Calculated properties

CSi (#186), 4H, (10-10)[-12-10] shear, all other stress components relaxed / DFT-r2SCAN / interatomic distance of the most elongated Si-C neighbor pair at 17.5% applied shear strain: 1.956 angstrom / interatomic distance of the most elongated Si-C neighbor pair at 21% applied shear strain: 1.971 angstrom / interatomic distance of the most elongated Si-C neighbor pair at 24.5% applied shear strain: 1.984 angstrom / interatomic distance of the most elongated Si-C neighbor pair at 28% applied shear strain: 1.994 angstrom / interatomic distance of the most elongated Si-C neighbor pair at 31.5% applied shear strain: 2.001 angstrom / interatomic distance of the most elongated Si-C neighbor pair at 35% applied shear strain: 2.003 angstrom